Simulation summary

a single chlorine atom on the (100) face of gold was studied in r²SCAN+rVV10 (remark: this method missed its lab check on barriers), where its hopping diffusion barrier in the easiest direction equals 0.133 eV.

Within r²SCAN+rVV10, W/Pt(111) (single adatom, 3% biaxial tensile strain) (remark: not checked against measurements; the adatom is metastable, as it's lower once it enters or rearranges the surface; the slab's magnetism may be an artefact) is found to have a hopping diffusion barrier in the easiest direction of 0.611 eV.

Within DFT-PBEsol, a single hydrogen atom on the (110) face of aluminum (remark: the same calculation in r2SCAN+rVV10 missed its lab check on barriers) is found to have a hopping diffusion barrier in the easiest direction of 0.212 eV and a hopping diffusion barrier in the second easiest direction of 0.289 eV.

Within r²SCAN+rVV10, an adsorbed Ta monomer on compressively strained Cu(100) (3%, biaxial) (remark: not checked against measurements; functionals disagree on its spin) is found to have a hopping diffusion barrier in the easiest direction of 0.675 eV and a barrier for exchange with a surface atom of 0.696 eV.